Computed values

Crystal; Space group; Case; Theory; Remark; Calculated energy band gap [eV]; expt.
SnPd5; Pmmn; same cell size and shape as Pd5Al; HSE06 hybrid DFT; -; 0.0; -
GaRhFeZr; F-43m; -; PBEsol+SOC; -; 0.0; -
CuMgSTe; P4/mmm; 1.5 GPa; HSE06 hybrid DFT; -; 0.0; -
AgMg3Ca4Sr4; P1; 4 GPa; DFT (PBEsol); -; 0.0; -
Ru2InYO7; Imma; -; HSE06 hybrid DFT; "not the ground state; doubtful"; 0.9; -
IrB2; Pmmn; at 5 GPa; optB88-vdW; -; 0.0; -
cadmium cyanamide; R-3m; -2.4% (0001) biaxial strain; HSE06 hybrid DFT; -; 3.6; -
C6H4Br2O2Te; Pc; -; DSH; -; 4.5; -
Ag4Cd2SnGeS8; Pm; -; r2SCAN meta-GGA; -; 0.9; -
In5Au6; C2/m; -; BLYP; -; 0.0; -
tellurium; R-3; 1.5 GPa; r2SCAN+rVV10; -; 0.3; Te (hexagonal, P3121) at ambient pressure: band gap 0.33 eV
carbon tetrafluoride; C2/c; 8 GPa; r2SCAN meta-GGA; -; 11.5; -
Ag2LiPt5; I4/mmm; -; r2SCAN meta-GGA; -; 0.0; -
Mo5Ta3; P4/mmm; -; HSE12s; -; 0.0; -
Sc4TiCd5; P4/mmm; -; optB88-vdW; -; 0.0; -
CdTl4P4Se; R3m; +1.2% uniaxial strain along [1-100]; HSE06 hybrid DFT; -; 0.0; -
AgC2N3; Pnma; at 2 GPa; DFT-LDA; -; 3.1; -
Ga2BeTe4; I-4; -1% (001) biaxial strain; r2SCAN meta-GGA; -; 1.2; -
HfCdF6; Fm-3m; -; r2SCANh; -; 7.7; -
Ga7InTe3Se5; P3m1; -1.5% (0001) biaxial strain; HSE06+D3; -; 1.0; -
LaSiO; C2/m; same cell size and shape as GdSiO; DFT (PBEsol); -; 0.4; -
Ni2Co2Ir; C2/m; -; r2SCAN meta-GGA; -; 0.0; -
ZnPd2Y; Pmma; -; r2SCAN meta-GGA; -; 0.0; -
PbFe5; P-3m1; -; r2SCAN meta-GGA; -; 0.0; -